Calculated properties

1. θ-Al₂Cu: DFT-LDA density 4.63 g/cm³, energy above competing phases 27 meV/atom, states at Fermi level 0.34 per eV per atom; vs experiment: density = 4.35 g/cm³
2. Be₂O₇Si₂Sr (space group Pmn2₁): DFT (r2SCAN) density 3.56 g/cm³, energy above competing phases -8 meV/atom, cohesive energy 6.35 eV/atom
3. Al₅CoY (space group P4/mmm): DFT (r2SCAN) density 3.94 g/cm³, energy above competing phases 13 meV/atom, cohesive energy 4.28 eV/atom, states at Fermi level 0.26 per eV per atom
4. spinel Cr₂MgO₄: DFT (r2SCAN) density 4.42 g/cm³, energy above competing phases -48 meV/atom, cohesive energy 5.50 eV/atom; vs experiment: density = 4.415 g/cm³ (magnesiochromite, X-ray density)
5. FeO₉ReSr₃V (space group P3m1): DFT (r2SCAN) density 6.50 g/cm³, energy above competing phases 38 meV/atom, cohesive energy 5.81 eV/atom, states at Fermi level 0.14 per eV per atom
6. Ba₂BiHgO₆ (space group Fm3̄m): DFT (r2SCAN) density 8.23 g/cm³, energy above competing phases 75 meV/atom, cohesive energy 4.03 eV/atom, states at Fermi level 0.21 per eV per atom
7. B₂Cs₂HfO₉W (space group P2₁2₁2₁): DFT (r2SCAN) density 4.89 g/cm³, energy above competing phases 22 meV/atom, cohesive energy 6.31 eV/atom
8. I₆PtTl₂ (space group P2₁/c): r2SCAN+rVV10 density 7.00 g/cm³, energy above competing phases -40 meV/atom, cohesive energy 2.63 eV/atom